* BaSrSi(100) surface (space group #62), 8.4 Å thick: r2SCAN+SOC (remark: doubtful: it includes the strain energy of another functional's geometry) surface energy per unit area 0.54 J/m²
* LaIrGe(11-20) surface (space group #194), 8.5 Å thick: PET-OMAD-S (machine-learned potential) surface energy per unit area 1.18 J/m²
* La2PdGa10(101) surface (space group #139), 12.9 Å thick: PET-OMat-S (machine-learned potential) surface energy per unit area 0.73 J/m²
* Fe4Ni5(100) surface (space group #139), 3.8 Å thick: EAM (force field) surface energy per unit area 2.02 J/m²
* ordered InAs0.8Sb0.2(100) surface (space group #44), 4.4 Å thick: r²SCAN surface energy per unit area 0.44 J/m²
* Sc3Cu(100) surface (space group #62), 9.2 Å thick: MACE-MPA-0 (machine-learned potential) surface energy per unit area 1.29 J/m²
* FePd2Zn (space group P4/mmm), (110) surface, 5.9 Å film: HSE12s (remark: doubtful: it includes the strain energy of another functional's geometry) surface energy per unit area 1.32 J/m²
* Ti8Al(001) surface (space group #139), 7.9 Å thick: EAM (force field) surface energy per unit area 1.32 J/m²